First-principles data

model 2 of an O vacancy with added 2 H near the a-SiO2/a-InGaZnO4 interface (5.7 angstroms inside the SiO2 (amorphous) from interface 2) was studied in DFT-r2SCAN (remark: one site in one model; the passivant doesn't stay bonded at the defect; includes a wider rearrangement of the stack; an unsure charge correction; the same calculation in HSE06 missed its lab check), where its Et − Ev (+4/0), a-InGaZnO4 equals 1.29 eV.

V_O defect in the interface region of a-Al2O3 on a-InGaZnO4 (distance to interface 1 = 5.1 Å, in a-InGaZnO4, nearest neighbors 2 × Ga, 2 × Zn) was studied in DFT-HSE06 (remark: one site in one model; one charge is only metastable; includes a wider rearrangement of the stack; not converged with the cell's size; a lower structure may be missing; this method missed its lab check), where its Et − Ev (+2/+1), a-InGaZnO4 equals 4.02 eV, its EC − Et (+2/+1, a-InGaZnO4) equals -1.40 eV, its Et − Ev (+2/+1), a-Al2O3 equals 3.58 eV and its EC − Et (+2/+1, a-Al2O3) equals 1.85 eV.